1. non-crystalline Al2O3 with 7.2 surface OH groups per square nanometer, tetrakis(dimethylamido)hafnium adsorbed on a full inhibitor layer of (dimethylamino)trimethylsilane (bound by SiMe3(NMe2) + H* → SiC3H9* + C2H7N; 2.7 per nm²), surface cell area 1.11 nm²: rev-vdW-DF2//r2SCAN+rVV10 (remark: not checked against measurements; one patch of a glass that a learned potential made; the slab has a lower form) molecular adsorption energy (negative if bound) -0.69 eV